DFT results

- amorphous InGaZnO4 of low density (5.53 g/cm³), O atom (bonded to 1 In and 2 Zn at 1.84 to 2.11 Å), defect-free, quenched sample 3: r²SCAN (remark: such values missed their lab check; a learned potential made the glass) quadrupole coupling C_Q of ¹⁷O 4.27 MHz, field-gradient asymmetry η 0.48